Crystal & Space group & Case & Functional & Remark & Result \\
\hline
Ru(cod)(CO)3 adsorbed on Ru(0001) precovered with 7.5 CO per nm² & - & 1.59 nm² cell, cod: 1,5-cyclooctadiene & rev-vdW-DF2 & a ligand is bound by another atom than usual & net charge of the adsorbed species by Bader analysis -0.59 e; change in work function due to adsorption -0.87 eV; upper end of the adsorbate's harmonic vibrational spectrum 3065 cm^-1 \\
a-InGaZnO (In:Ga:Zn = 5:1:6) & - & Zn atom (bonded to 5 O at 1.95 to 2.24 Å), defect-free quenched configuration #5 & r2SCAN & such values missed their lab check; a learned potential made the glass; the sign means little, as η is near 1 & nuclear quadrupole coupling constant C_Q of ⁶⁷Zn 24.9 MHz; electric field gradient asymmetry parameter 0.97 \\
Al(C$_2$H$_5$)F(a) → AlF(a) + C$_2$H$_5$(a) at the Al-terminated Ni$_2$Al$_3$(10$\bar{1}$1) surface & - & - & r2SCAN+rVV10//rev-vdW-DF2 & the same calculation in rev-vdW-DF2 missed its lab check; the barrier may be too low, as DFT didn't follow the whole path & activation barrier relative to the adsorbed reactant 0.44 eV \\
α-quartz silicon dioxide & #154 & ($\mathrm{P_{Si}}$–$\mathrm{H_{i}}$) defect complex, N↑ − N↓ equivalent to 0 μB at q = +2 and 1 μB at q = +1 & DD-r2SCAN & it has rearranged away from the named sites; one charge is never the lowest (negative U); the pair isn't bound at some charges; from an extrapolated curve; such values missed their lab check & Franck–Condon relaxation energy in charge state +1 after a vertical transition from charge state +2 4.79 eV \\
w-aluminum nitride & - & ($\mathrm{Be_{Al}}$–$\mathrm{V_{N}}$) defect complex, charge 0, atom: N with 1 Be at 1.71 Å and 3 Al at 1.88 Å, 1.7 Å from the defect & PBEsol ΔSCF on r2SCAN geometries & such values missed their lab check & N 1s core-level shift (CLS) referenced to the ideal bulk crystal -0.21 eV \\
homogeneous gas reaction in which Al(CH$_3$)$_2$Cl and BBr$_3$ swap ligands to yield Al(CH$_3$)BrCl and BBr$_2$CH$_3$ & - & - & PW6B95-D3(BJ)//ωB97X-D3(BJ) & not checked against measurements & enthalpy change of the reaction at 298 K -105.2 kJ/mol \\
a-InGaZnO$_4$ (6.9 OH/nm²) & - & Si atom (in C8H23N2Si; bonded to 2 H and 2 N, and to O of the surface) of reacted SiH2(NEt2)2 (turned into C8H23N2Si (with H from the slab, on Ga and O)), surface concentration Γ = 0.43 nm⁻² & r2SCAN ΔSCF on r2SCAN+rVV10 geometries & its lab check passed, but had no case like this; one small patch, and a learned potential made the glass; the surface is metastable, as it has a lower form; other products may be lower & Si 2p3/2 binding energy (referenced to the vacuum level of the adsorbate-free surface, calibrated to one measured line) 106.11 eV \\
hafnium dioxide (HfO$_2$) & #29 & ($\mathrm{F_{O}}$–$\mathrm{Sc_{Hf}}$) defect complex, ground-state structure at each charge state q & r2SCAN & not checked against measurements & lowest principal value of the defect elastic dipole, q = -2, Fermi energy at the valence-band maximum (expansion positive) -0.2 eV; intermediate principal value of the elastic dipole tensor (positive = expansive) for charge state -2, Fermi level at the VBM 4.9 eV; maximum eigenvalue of the elastic dipole tensor P$_{ij}$ for q = -2 and E$_F$ = E$_{VBM}$ (positive = expansive) 17.4 eV \\